Within rev-vdW-DF2, the band of the symmetric C-H stretch of CH3 bonded to Si (3 modes per cell) at the reacting site after the step Si-H* + SiMe3(NMe2) → Si-SiMe3* + HNMe2 on Si(110), with one H on each top Si atom (1.3 nm² cell) (remark: not checked against measurements; the product may have lower forms) is found to have an infrared intensity (per cell, field normal to the surface) of 12 km/mol.